Q: What does RPBE give for substitutional Co on the Al site of the Σ9(221)[1-10] symmetric tilt grain boundary in CsCl-type NiAl (GB solute coverage = 1.35 atoms nm⁻²) (remark: not checked against measurements; a lower structure may exist)?
A: The segregation energy relative to the equivalent site in bulk NiAl (negative if bound), most stable site is -0.28 eV.